First-principles data

compound  case  functional  remark  result
2-atom ruthenium cluster supported on monolayer SnS₂ in the 1T phase  lowest heaped or upright form  r2SCAN+rVV10  -  shortest Ru-Ru distance in the cluster 2.25 angstrom; nearest-neighbor distance to a surface S atom 2.14 angstrom; total Bader charge of the cluster 0.55 e; net Hirshfeld spin moment of the cluster 0.0 μB; adhesion energy from a single-point free-cluster reference at the supported geometry (positive if bound) 4.60 eV
Ru5 cluster adsorbed on the bare (100) surface of distorted cubic TaN  lowest heaped or upright form  GGA-PBEsol  a soft, vacancy-free slab, unlike the real crystal  shortest Ru-Ru distance in the cluster 2.46 angstrom; nearest-neighbor distance to a surface N atom 2.00 angstrom; total Bader charge of the cluster -0.99 e; net Hirshfeld spin moment of the cluster 0.0 μB; adhesion energy from a single-point free-cluster reference at the supported geometry (positive if bound) 13.33 eV
2-atom Ru cluster on TiN(111) capped by 1 ML O occupying the N sites of the following layer  lowest flat-lying form  r2SCAN+rVV10  its magnetic state differs between methods; an idealized termination  shortest Ru-Ru distance in the cluster 2.21 angstrom; nearest-neighbor distance to a surface O atom 2.07 angstrom; total Bader charge of the cluster 1.08 e; net Hirshfeld spin moment of the cluster 4.3 μB; adhesion energy from a single-point free-cluster reference at the supported geometry (positive if bound) 2.65 eV
Ru_6 cluster on the clean TiC(100) surface  lowest flat-lying form  r2SCAN+rVV10  -  shortest Ru-Ru distance in the cluster 2.38 angstrom; nearest-neighbor distance to a surface C atom 1.90 angstrom; total Bader charge of the cluster -0.16 e; net Hirshfeld spin moment of the cluster 2.8 μB; adhesion energy from a single-point free-cluster reference at the supported geometry (positive if bound) 16.27 eV
Ru_6 cluster on the clean ZrN(100) surface  lowest flat-lying form  r2SCAN+rVV10  the flat form isn't level  shortest Ru-Ru distance in the cluster 2.36 angstrom; nearest-neighbor distance to a surface N atom 1.96 angstrom; total Bader charge of the cluster -2.68 e; net Hirshfeld spin moment of the cluster 1.9 μB; adhesion energy from a single-point free-cluster reference at the supported geometry (positive if bound) 18.24 eV
adsorbed Ru cluster of 5 atoms on alpha-cristobalite SiO₂ (101) having 4.9 NH₂ sites per nm²  lowest flat-lying form  r2SCAN+rVV10  may include a change of the surface itself; the surface is metastable, as it has a lower form  shortest Ru-Ru distance in the cluster 2.19 angstrom; nearest-neighbor distance to a surface N atom 2.13 angstrom; total Bader charge of the cluster -0.18 e; net Hirshfeld spin moment of the cluster 5.8 μB; adhesion energy from a single-point free-cluster reference at the supported geometry (positive if bound) 2.71 eV
Ru2 cluster adsorbed on monolayer WS₂  lowest flat-lying form  r2SCAN+rVV10  -  shortest Ru-Ru distance in the cluster 2.73 angstrom; nearest-neighbor distance to a surface S atom 2.14 angstrom; total Bader charge of the cluster 0.54 e; net Hirshfeld spin moment of the cluster 1.6 μB; adhesion energy from a single-point free-cluster reference at the supported geometry (positive if bound) 3.96 eV
Pt(111)-supported Ru5 cluster  lowest heaped or upright form  r2SCAN+rVV10  -  shortest Ru-Ru distance in the cluster 2.38 angstrom; nearest-neighbor distance to a surface Pt atom 2.54 angstrom; total Bader charge of the cluster 1.20 e; net Hirshfeld spin moment of the cluster 5.3 μB; adhesion energy from a single-point free-cluster reference at the supported geometry (positive if bound) 11.95 eV
Ru_5 adsorbed on pristine β-Mo₂N(001)  lowest heaped or upright form  GGA-PBEsol  -  shortest Ru-Ru distance in the cluster 2.39 angstrom; nearest-neighbor distance to a surface N atom 2.02 angstrom; total Bader charge of the cluster -0.87 e; net Hirshfeld spin moment of the cluster 0.0 μB; adhesion energy from a single-point free-cluster reference at the supported geometry (positive if bound) 14.44 eV
Ru4 cluster adsorbed on the clean (-111) surface of monoclinic HfO₂  lowest heaped or upright form  r2SCAN+rVV10  -  shortest Ru-Ru distance in the cluster 2.30 angstrom; nearest-neighbor distance to a surface O atom 2.15 angstrom; total Bader charge of the cluster 0.26 e; net Hirshfeld spin moment of the cluster 5.8 μB; adhesion energy from a single-point free-cluster reference at the supported geometry (positive if bound) 5.95 eV
3-atom Ru cluster on Ru(0001), with a full layer of H in fcc hollows  lowest form found, including any reaction with the surface  r2SCAN+rVV10  it reacts with the surface, and a lower structure may well be missing  shortest Ru-Ru distance in the cluster 2.49 angstrom; nearest-neighbor distance to a surface H atom 1.76 angstrom; total Bader charge of the cluster 0.96 e; net Hirshfeld spin moment of the cluster 0.6 μB; adhesion energy from a single-point free-cluster reference at the supported geometry (positive if bound) 8.98 eV
a 3-atom Ru cluster on Cu(100)  lowest heaped or upright form  r2SCAN+rVV10  the heaped form may be barely stable, or a saddle  shortest Ru-Ru distance in the cluster 2.36 angstrom; nearest-neighbor distance to a surface Cu atom 2.50 angstrom; total Bader charge of the cluster -0.01 e; net Hirshfeld spin moment of the cluster 5.8 μB; adhesion energy from a single-point free-cluster reference at the supported geometry (positive if bound) 6.05 eV
Ru_2 cluster on the clean RuO₂(110) surface  lowest heaped or upright form  GGA-PBEsol  the slab's magnetism may be an artefact  shortest Ru-Ru distance in the cluster 2.05 angstrom; nearest-neighbor distance to a surface O atom 1.93 angstrom; total Bader charge of the cluster 0.76 e; net Hirshfeld spin moment of the cluster 1.7 μB; adhesion energy from a single-point free-cluster reference at the supported geometry (positive if bound) 3.82 eV
Ru3 cluster adsorbed on monolayer MoSe₂  lowest flat-lying form  r2SCAN+rVV10  -  shortest Ru-Ru distance in the cluster 2.74 angstrom; nearest-neighbor distance to a surface Se atom 2.26 angstrom; total Bader charge of the cluster 0.23 e; net Hirshfeld spin moment of the cluster 0.0 μB; adhesion energy from a single-point free-cluster reference at the supported geometry (positive if bound) 4.43 eV
Mo(110)-supported Ru2 cluster  lowest flat-lying form  r2SCAN+rVV10  -  shortest Ru-Ru distance in the cluster 2.84 angstrom; nearest-neighbor distance to a surface Mo atom 2.35 angstrom; total Bader charge of the cluster -1.11 e; net Hirshfeld spin moment of the cluster 0.0 μB; adhesion energy from a single-point free-cluster reference at the supported geometry (positive if bound) 10.82 eV